{"formula": "TeCl₂F₂", "sg": "P-42₁m", "case": "element: Cl", "xc": "r2SCAN+D4, harmonic", "lowest Γ-point optical phonon frequency (r2SCAN, negative if imaginary) [1/cm]": 20, "highest Γ-point phonon frequency without LO-TO splitting (r2SCAN) [1/cm]": 501, "min. cell-doubling phonon freq. (r2SCAN, imaginary as negative) [1/cm]": 25, "largest-magnitude imaginary frequency in the r2SCAN phonon spectrum (shown as negative, 0 if none) [1/cm]": 0, "maximum phonon frequency (r2SCAN) [1/cm]": 502, "average phonon frequency (r2SCAN) [1/cm]": 193}
{"formula": "Zr3Ir3BeP2", "sg": "P-62m", "xc": "r2SCAN", "mass density [g cm⁻³]": 11.26, "energy above the lowest-energy combination of other phases [meV per atom]": -39, "cohesion energy [eV/atom]": 6.66, "density of states at the Fermi level [per eV per atom]": 0.35}